1. P₂Rh₂Sr (P3₂21): HSE12s theoretical smallest direct gap 0.591 eV
2. Al₂GaN₄Sc (P3m1), ε_[0001] = -1%, uniaxial: r²SCAN0 theoretical smallest direct gap 5.389 eV